Ta2Nb3Ru (Cmmm) / DFT (r2SCAN) / bulk modulus B 211 GPa